| formula | space group | system | method | remark | result |
|---|---|---|---|---|---|
| Li3AlGa2O6 | C2/m, monoclinic | - | HSE | - | heat of formation -2.3 eV per atom |
| Co4P4SeS3 | R3, rhombohedral | - | GGA-PBEsol | - | effective mass of electrons 1.82 m₀ |
| RbBrF2 | P63/mmc | +2% biaxial strain in the (0001) plane | HSE | without LO-TO splitting | highest-frequency Γ mode without LO–TO splitting 511 cm⁻¹ |
| Mg3ZnSTe3 | R3m, rhombohedral | - | r2SCAN+D4 | - | calculated E_gap 2.0 eV |